DFT results

compound  system  method  remark  slab energy in excess of the bulk crystal and free O₂ at 0 K, divided by the total area of both surfaces [J/m²]  energy with respect to the bulk monoclinic (P21/c) phase and isolated O₂ at 0 K [meV per cation]
unsupported 8-cation-layer (101) slab cleaved from ferroelectric o-Hf₀.₅Zr₀.₅O₂ (Pca21)  each surface takes up 1 O as peroxide per 37 Å² cell, polar direction c, Hf and Zr ordered in alternate layers  LDA on r2SCAN+rVV10 geometries  not checked against measurements; includes the effect of the field from its faces' net charge; it may have no barrier to the lower form; only metastable  1.702  531.9